r2SCAN+rVV10 gives BiCuHgS₃ (space group #160) an energy above competing phases of 68 meV/atom.
r2SCAN+rVV10 predicts that Ba₂TiSiO₆ (space group #8) has an energy above competing phases of 100 meV/atom.
r2SCAN meta-GGA predicts that cubic sodium tetraselenophosphate (space group #217) has an energy above competing phases of -21 meV/atom.
r2SCAN meta-GGA predicts that SnSb2Te (space group R-3m) has an energy above competing phases of 110 meV/atom and a states at Fermi level of 0.17 per eV per atom.
r2SCAN+rVV10 predicts that Sr3OI3Br (space group P-1) has an energy above competing phases of 33 meV/atom.
r2SCAN meta-GGA predicts that Li₂CdSiO₄ (space group #121) has an energy above competing phases of 13 meV/atom.
r2SCAN meta-GGA gives Li₃PdTl₂ (space group #123) an energy above competing phases of 36 meV/atom.
r2SCAN meta-GGA predicts that Nd2TiO2Se3 (space group Cmcm) has an energy above competing phases of 35 meV/atom.